First-principles data

1. Ba7Sc(BO3)6 (R-3, rhombohedral): r2SCAN meta-GGA (remark: may be too low, without LO-TO splitting) upper limit of the phonon spectrum 1250 1/cm
2. CrON (C2/m): r2SCAN meta-GGA upper limit of the phonon spectrum 1150 1/cm, mean phonon frequency 486 1/cm, Debye temperature from the mean phonon frequency 932 K, widest gap in the phonon density of states 415 1/cm, zero-point vibrational energy 90.4 meV/atom, specific heat at constant volume at 298 K 0.593 J g⁻¹ K⁻¹
3. MnPtSe4 (C2/m, monoclinic): r2SCAN+rVV10 upper limit of the phonon spectrum 279 1/cm, mean phonon frequency 162 1/cm, Debye temperature from the mean phonon frequency 311 K, widest gap in the phonon density of states 0 1/cm, zero-point vibrational energy 30.2 meV/atom, specific heat at constant volume at 298 K 0.250 J g⁻¹ K⁻¹
4. Hf2Ge (I4/mcm): r2SCAN meta-GGA upper limit of the phonon spectrum 249 1/cm, mean phonon frequency 148 1/cm, Debye temperature from the mean phonon frequency 284 K, widest gap in the phonon density of states 0 1/cm, zero-point vibrational energy 27.5 meV/atom, specific heat at constant volume at 298 K 0.166 J g⁻¹ K⁻¹
5. LaOTeSe2 (P4/nmm): r2SCAN meta-GGA upper limit of the phonon spectrum 502 1/cm, mean phonon frequency 164 1/cm, Debye temperature from the mean phonon frequency 314 K, widest gap in the phonon density of states 8 1/cm, zero-point vibrational energy 30.5 meV/atom, specific heat at constant volume at 298 K 0.264 J g⁻¹ K⁻¹
6. IrV3O9 (C2/c, monoclinic): r2SCAN+U upper limit of the phonon spectrum 981 1/cm, highest zone-centre LO frequency 976 1/cm
7. AgAlCr4Se8 (F-43m): r2SCAN meta-GGA upper limit of the phonon spectrum 331 1/cm, highest zone-centre LO frequency 330 1/cm, mean phonon frequency 182 1/cm, Debye temperature from the mean phonon frequency 348 K, widest gap in the phonon density of states 22 1/cm, zero-point vibrational energy 33.8 meV/atom
8. Ba2ScSbO6 (Fm-3m): r2SCAN meta-GGA upper limit of the phonon spectrum 748 1/cm, mean phonon frequency 312 1/cm, Debye temperature from the mean phonon frequency 598 K, widest gap in the phonon density of states 101 1/cm, zero-point vibrational energy 58.0 meV/atom, specific heat at constant volume at 298 K 0.375 J g⁻¹ K⁻¹
9. AgCuIn2Te4 (I-4): r2SCAN+rVV10 upper limit of the phonon spectrum 182 1/cm, highest zone-centre LO frequency 182 1/cm, mean phonon frequency 110 1/cm, Debye temperature from the mean phonon frequency 211 K, widest gap in the phonon density of states 8 1/cm, zero-point vibrational energy 20.4 meV/atom
10. Cs2LiGaF6 (P-3m1): r2SCAN meta-GGA upper limit of the phonon spectrum 575 1/cm, highest zone-centre LO frequency 573 1/cm, mean phonon frequency 238 1/cm, Debye temperature from the mean phonon frequency 456 K, widest gap in the phonon density of states 44 1/cm, zero-point vibrational energy 44.2 meV/atom
11. LiTcO4·3H2O (P6_3mc, hexagonal): r2SCAN+rVV10 upper limit of the phonon spectrum 3659 1/cm, highest zone-centre LO frequency 3659 1/cm, mean phonon frequency 907 1/cm, Debye temperature from the mean phonon frequency 1741 K, widest gap in the phonon density of states 1867 1/cm, zero-point vibrational energy 168.8 meV/atom
12. α-Ta3Ge: r2SCAN meta-GGA upper limit of the phonon spectrum 279 1/cm, mean phonon frequency 152 1/cm, Debye temperature from the mean phonon frequency 291 K, widest gap in the phonon density of states 33 1/cm, zero-point vibrational energy 28.2 meV/atom, specific heat at constant volume at 298 K 0.154 J g⁻¹ K⁻¹